First-principles data

With rev-vdW-DF2, we obtain for the reaction NiCp(NO)* → Ni(NO)* + (Cp)* on Ni-terminated δ-Ni2Si(100) (axes b < a < c) (remark: this method puts whole depositions too far uphill) a reaction energy with each species adsorbed separately of 0.25 eV.

Calculations on the reaction Mg* + 2 Cl* + 2 C2H6(g) → Mg vacancy + Mg(C2H5)2(g) + 2 HCl(g) at a top Mg atom (originally bonded to 5 Cl) on MgCl2(10-14) facet (in-plane supercell area: 1.56 nm2) with r2SCAN+rVV10 (remark: this method missed its lab check on which materials etch) yield an overall reaction energy per atom removed of 8.43 eV.

With hybrid DFT (HSE06), we obtain for Co_Ga in monoclinic Ga2O3 (-1 charge state, spin-3/2, at the Ga site with 6 O neighbors at an average distance of 2.00 Å, near-Cs symmetry) a total spin population on the Co atoms of 2.74 electrons, a total spin population on the Ga atoms of 0.01 electrons and a total spin population on the O atoms of 0.25 electrons.

Calculations on the gas-phase dissociation TeMe(SH) → Te(SH) + CH3 with CCSD(T)//ωB97X-D3(BJ) (remark: not checked against measurements) yield a bond cleavage energy at 0 K of 2.17 eV.